{"compound": "wurtzite CdSe", "system": "(101̄0) surface plane, t_film = 11.2 Å", "method": "PBEsol", "average nearest-neighbor distance ⟨dNN⟩ [Å]": 2.582, "z_max − z_min of the slab's atomic positions [Å]": 9.193, "minimum interatomic distance [Å]": 2.517}
{"compound": "Fe₄Co₃Pt intermetallic", "space_group": "P4/mmm", "method": "r2SCAN", "total magnetic moment per atom [μB/atom]": 2.31}
{"compound": "Ga₂CO", "space_group": "P3m1", "system": "(112̄0) surface plane, t_film = 10.0 Å", "method": "PBE", "remark": "doubtful", "DOS near EF (about ±0.2 eV) [states/eV per atom]": 0.091}
{"compound": "ZrHfSiGeO₈", "space_group": "I4̄m2", "method": "HSE06", "remark": "doubtful: it includes the strain energy of another functional's geometry", "mixing energy relative to HfZrSi₂O₈ and HfZrGe₂O₈ in the I4̄m2 structure [meV per atom]": 7.404}